According to PBEsol ΔSCF on HSE06 geometries, a Si atom (bonded to 1 O at 1.62 Å, 1 N at 1.75 Å and 2 Si at 2.30 to 2.39 Å; 1.8 Å from the defect's centre; 0.8 Å into the Si0.75Ge0.25 from the interface) at an N dangling bond (backed by two Si) (charge 0; spin moment 1 μB; 0.2 Å into the Si0.75Ge0.25 from the interface) in a stack of nitrided SiO2 on Si0.75Ge0.25(110) coherently strained to Si (remark: atoms' shifts narrowly missed their lab check; one small model of the interface; the defect has rebonded away from its first site; the frozen core made Si's shifts 12% too large in test molecules) has a ΔE_B^initial(Si 2p) vs. the same atom without the defect of 0.52 eV and a core-hole screening contribution to the Si 2p shift with respect to the same atom in the absence of the defect of 0.18 eV.